Calculated properties

## β-Si3N4 in P63/m, Ir on Si's site, in its lowest form at each charge
DFT-HSE06 results
remark: not checked against measurements
Ω$_{rel}$ at q = 0: 6.1 Å^3

## monoclinic ZrO2 in P21/c, Si on Zr's site next to interstitial O, in its lowest form at each charge
DFT-r2SCAN results
remark: not checked against measurements
Ω$_{rel}$ at q = 0: 0.2 Å^3
rate of change of formation energy with (001) in-plane biaxial tensile strain at charge 0: 39 meV/%
formation energy change per unit tensile strain under [100] uniaxial stress, defect charge 0: -16 meV/%

## OsAl in No. 221, off-center substitutional N at the Al site
DFT-r2SCAN results
relaxation volume V$_{rel}$ calculated with a supercell of 216 lattice sites: -1.4 Å^3
nearest defect atom–Al distance: 1.94 Å
off-centre displacement of the N defect atom from its site: 1.37 Å
Bader net charge of the nitrogen atom forming the defect: -1.35 e

## monoclinic hafnia in No. 14, Ti substituting for Hf adjacent to C substituting for O, minimum-energy configuration at every charge state
DFT-r2SCAN results
remark: not checked against measurements
Ω$_{rel}$ for q = +2 with E$_F$ at the valence-band maximum: -2.8 Å^3
relaxation volume at charge +2, Fermi level at the bottom of the conduction band: -1.1 Å^3
strain derivative of the defect formation energy, dE_f/dε, for biaxial tension in the (001) plane, q = +2, E$_F$ at the VBM: 48 meV/%
first derivative of the defect formation energy with respect to tensile strain, [100] uniaxial stress, q = +2, Fermi level pinned at the top of the valence band: 6 meV/%

## silicon in No. 227, Sb solute atom at an Si lattice site, coherent TB on (111),, q = 0, impurity together with the carrier it contributes, as at high dopant concentration
r2SCAN (VASP) results
defect relaxation volume away from the fault, in the bulk-like region: 9.6 Å^3

## cuprite (copper(I) oxide), In interstitial, in the lowest-lying minimum on its diffusion path
DFT-HSE06 results
remark: a rival form or path lies close; not checked against measurements
Ω$_{rel}$ for q = +1 with E$_F$ at the valence-band maximum: 25.8 Å^3
relaxation volume at charge +1, Fermi level at the bottom of the conduction band: 29.6 Å^3

## rock-salt magnesia, H interstitial adjacent to Al substituting for Mg, minimum-energy configuration at every charge state
DFT-HSE06 results
remark: the pair may not be bound; not checked against measurements
Ω$_{rel}$ for q = +2 with E$_F$ at the valence-band maximum: 2.8 Å^3
relaxation volume at charge +2, Fermi level at the bottom of the conduction band: 23.4 Å^3
strain derivative of the defect formation energy, dE_f/dε, for biaxial tension in the (001) plane, q = +2, E$_F$ at the VBM: -39 meV/%
rate of change of the formation energy with uniaxial-stress tensile strain along [110], q = +2, Fermi energy at the valence band edge, lowest value over orientations: -41 meV/%
maximum strain derivative of the defect formation energy over orientations, uniaxial tension along [110], charge state +2, Fermi level at the VBM: 3 meV/%

## theta-copper dialuminide, Si substituting for Al
DFT-PBEsol results
remark: not checked against measurements
relaxation volume: -2.1 Å^3
formation energy sensitivity to equibiaxial tensile strain in the (001) plane, ∂E$_{form}$/∂ε: 47 meV/%
formation energy change per unit tensile strain under [100] uniaxial stress: 15 meV/%

## Cu3Al in Pmmn, Al on Cu's site, the 4e Cu site, with the a axis shorter than b
DFT-r2SCAN results
relaxation volume V$_{rel}$ calculated with a supercell of 192 lattice sites: 3.9 Å^3
nearest defect atom–Cu distance: 2.53 Å

## CoSi2 in Fm-3m, Si vacancy
DFT-r2SCAN results
relaxation volume V$_{rel}$ calculated with a supercell of 192 lattice sites: -5.3 Å^3
shortest vacancy–Co distance: 2.15 Å

## niobium disilicide in No. 180, off-center substitutional N at the Nb site
DFT-r2SCAN results
relaxation volume V$_{rel}$ calculated with a supercell of 243 lattice sites: 0.9 Å^3
nearest defect atom–Si distance: 1.72 Å
off-centre displacement of the N defect atom from its site: 1.44 Å
Bader net charge of the nitrogen atom forming the defect: -2.12 e

## Ag in Fm-3m, H migration by the interstitial mechanism, at the highest saddle for diffusion in three dimensions, H next to 3 Ag
DFT-r2SCAN results
remark: rough, from a coarse k-mesh
relaxation volume: 2.6 Å^3

## titanium disilicide in No. 70, He interstitial, minimum-energy He site, neighbors: 1 Ti and 2 Si, with Si dislodged from host lattice sites
DFT-r2SCAN results
remark: rough, from a coarse k-mesh
relaxation volume: 11.0 Å^3

## α-aluminum oxide, Na substituting for Al, minimum-energy configuration at every charge state
DD-r2SCAN results
remark: not checked against measurements
Ω$_{rel}$ for q = -1 with E$_F$ at the valence-band maximum: 9.1 Å^3
relaxation volume at charge -1, Fermi level at the bottom of the conduction band: 1.0 Å^3

## 4H-silicon carbide, F interstitial adjacent to Cl substituting for C, minimum-energy configuration at every charge state
DD-r2SCAN results
remark: not checked against measurements
Ω$_{rel}$ for q = +1 with E$_F$ at the valence-band maximum: 19.0 Å^3
relaxation volume at charge +1, Fermi level at the bottom of the conduction band: 19.5 Å^3
strain derivative of the defect formation energy, dE_f/dε, for biaxial tension in the (001) plane, q = +1, E$_F$ at the VBM: -515 meV/%
rate of change of the formation energy with uniaxial-stress tensile strain along [100], q = +1, Fermi energy at the valence band edge, lowest value over orientations: -229 meV/%
maximum strain derivative of the defect formation energy over orientations, uniaxial tension along [100], charge state +1, Fermi level at the VBM: -182 meV/%

## CoSi in P213, Zn on Co's site
DFT-r2SCAN results
relaxation volume V$_{rel}$ calculated with a supercell of 216 lattice sites: 5.4 Å^3
nearest defect atom–Si distance: 2.42 Å
off-centre displacement of the Zn defect atom from its site: 0.06 Å
Bader net charge of the zinc atom forming the defect: 0.24 e